Calculated properties

r2SCAN+rVV10 gives Ru(0001) on MnP-type PtSi(011) an interfacial separation of 1.77 Å.
r2SCAN+rVV10 predicts that R-3m SrSn2As2(0001) on I4/mmm WSi2(101) has a work of separation W_sep of 0.88 J/m², a minimum distance across the interface d_min of 2.61 Å and a contact potential across the interface of -1.48 eV.
dielectric-dependent PBE0 gives an a-Ga0.9Si0.1O1.55/SiGe gate stack (remark: a learned potential made the glass; this method failed its lab check) a calculated forbidden gap width of the dielectric of 5.165 eV.
r2SCAN with HSE06 band edges predicts that the Ni4B3–AlGaN2(10-10) interface (remark: this method failed its lab check) has a Schottky barrier Φ_n of 1.64 eV and a Schottky barrier Φ_p of 2.54 eV.
r2SCAN+rVV10 gives Ta(110) on B-terminated aluminium diboride-type HfB2(0001) an interfacial separation of 1.71 Å.
r2SCAN+rVV10 with HSE06 band edges gives the ferroelectric orthorhombic HfO2(100)/SrO(100) heterojunction a band offset VBM(HfO2) − VBM(SrO) of -1.09 eV and a band offset CBM(HfO2) − CBM(SrO) of 0.17 eV.
r2SCAN+rVV10 gives cubic HfO2(110) (distorted by relaxation)/TiC(100) (remark: an idealized interface; this method failed its lab check) a frozen-ion A/C of the interface of 3.5 m²/F and a ΔEOT (frozen ions) of 1.2 Å.
r2SCAN+rVV10 predicts that Ag3Sn(001)/NbO2(100) (remark: this method failed a lab check: work of separation) has a work of separation W_sep of 0.71 J/m².
r2SCAN+rVV10 with HSE06 band edges predicts that the Pb2ZrTiO6(110) [perovskite (100)]/BaZrO3(100) heterojunction has a band offset VBM(Pb2ZrTiO6) − VBM(BaZrO3) of 0.70 eV.
r2SCAN with HSE06 band edges predicts that the Zr3In–4H-SiC(0001) interface (remark: this method failed its lab check) has a Schottky barrier Φ_n of 0.94 eV and a Schottky barrier Φ_p of 2.20 eV.
r2SCAN+rVV10 with HSE06 band edges predicts that the Sb2S3(100)/GaP(110) heterojunction has a band offset VBM(Sb2S3) − VBM(GaP) of -0.64 eV and a band offset CBM(Sb2S3) − CBM(GaP) of -1.07 eV.
dielectric-dependent PBE0 predicts that an a-Nd0.7Y0.3O1.5/4H-SiC gate stack (remark: a learned potential made the glass; 4f levels left out) has a calculated forbidden gap width of the dielectric of 5.071 eV.
r2SCAN gives the Sc–Ge(001) interface an interfacial energy γ of -3.70 J/m².
r2SCAN+rVV10 gives I41/amd Mo2N(100) on Pnma GeSe(100) a minimum distance across the interface d_min of 2.52 Å and an interface dipole potential of -0.03 eV.
r2SCAN predicts that As_Si at the Mo(110)/4H-SiC(0001) interface (1.22×10¹⁴ per cm²) (remark: a lone dopant may differ; an idealized interface; this method failed its lab check on Si and Ge) has a ΔE(X_Si, 4H-SiC bulk) vs. main interface site of 2.31 eV, an energy difference between the impurity on an Si site in the fifth atomic layer of 4H-SiC and at the main interface site, E_layer 5 − E_interface of 1.70 eV, an energy relative to the main interface site for a dopant substituting for Si in the 3rd atomic layer of 4H-SiC of 1.27 eV and an energy of the impurity substituting for Si in the first atomic layer of 4H-SiC, relative to the main interface site of 0.00 eV.
r2SCAN predicts that the Hf2Cu–β-Ga2O3(001) interface has an interfacial energy γ of -4.26 J/m².
HSE06 + SOC predicts that the GaAs–Al0.0625Ga0.9375As0.875Sb0.125 heterointerface on GaAs(001) has a band offset CBM(Al0.0625Ga0.9375As0.875Sb0.125) − CBM(GaAs) of 0.026 eV, a band offset VBM(GaAs) − VBM(Al0.0625Ga0.9375As0.875Sb0.125) of -0.181 eV, a calculated band gap E_g of GaAs of 1.304 eV and a calculated band gap E_g of Al0.0625Ga0.9375As0.875Sb0.125 of 1.150 eV.
r2SCAN+rVV10 with HSE06 band edges predicts that Ba4Sb2O(001) contacted by SmRh(100) (remark: this method failed a lab check: a barrier's change between two metals on one substrate; 4f levels left out) has a Schottky barrier Φ_n of 0.20 eV and a Schottky barrier Φ_p of 0.76 eV.
r2SCAN+rVV10 with HSE06 band edges gives the BeO(10-10)/GeS(100) heterojunction a band offset VBM(BeO) − VBM(GeS) of -3.88 eV and a band offset CBM(BeO) − CBM(GeS) of 4.03 eV.
r2SCAN with HSE06 band edges gives the Mo–AlP(110) interface (remark: this method failed a lab check: a barrier's change between two contacts on one III–V crystal; this method failed a lab check: a barrier's change between two nitrides or other such compounds on Si or Ge) a Schottky barrier Φ_n of 0.55 eV and a Schottky barrier Φ_p of 1.71 eV.
r2SCAN gives Au with As in solid solution a dγ_SF/dc of -5.229 mJ/m² per at.%, a pure-metal stacking-fault energy of 32.428 mJ/m² and a ΔV per solute atom of 2.737 Å^3.
r2SCAN predicts that CoRu on a-ZrO2 (remark: a learned potential made the glass; this method failed a lab check: effective work function on HfO₂) has an effective work function of 4.514 eV.
r2SCAN+rVV10 with HSE06 band edges predicts that the AlInAs2(100) [zincblende (110)]/ZnTe(110) heterojunction (remark: not checked against measurements) has a band offset VBM(AlInAs2) − VBM(ZnTe) of -0.08 eV and a band offset CBM(AlInAs2) − CBM(ZnTe) of -0.71 eV.
r2SCAN+rVV10 gives Ni(111) on wurtzite-type GaN(10−10) (remark: this method failed its lab check) a work of separation W_sep of 2.42 J/m², an effective work of adhesion min(W_sep, 2γ_metal) of 2.42 J/m² and a Young's contact angle of 91 deg.